YCoNi (Imma); r²SCAN; largest sphere-integrated spin magnetic moment: 1.56 Bohr magnetons